First-principles data

interstitial fluorine near the interface between amorphous Al2O3 and the underlying amorphous InGaZn4O7, 7.0 Å deep in a-InGaZn4O7 from interface 1, coordination 1 In + 1 Zn (q = +1), 1 In + 1 Zn (q = -1)
functional: TASK
remark: one site in one model; a metastable level in HSE06; the glass itself may hold the carrier; the same calculation in HSE06 missed its lab check
thermodynamic charge-state transition energy (0/-1) measured from the valence band top of amorphous InGaZn4O7: 0.02 eV

interstitial oxygen near the interface between amorphous HfO2 and the underlying amorphous InGaZn4O7, distance 0.1 Å into a-InGaZn4O7 from interface 2, bonding: 2 O (q = +2), 1 Ga + 1 Hf + 1 Zn (q = -2)
functional: TASK
remark: one site in one model; the glass itself may hold the carrier; not converged with the cell's size; the same calculation in HSE06 missed its lab check
thermodynamic charge-state transition energy (0/-2) measured from the valence band top of amorphous InGaZn4O7: 0.64 eV